Simulation summary

TASK run on La on Hf's site near the interface of amorphous HfO2 on amorphous SiO2, 0.4 Å into the amorphous SiO2 from interface 2, at a site bonded to 7 O (remark: one site in one model; shallow levels aren't counted) finished: thermodynamically stable charge state for all Fermi levels in the gap of amorphous HfO2 = -1 e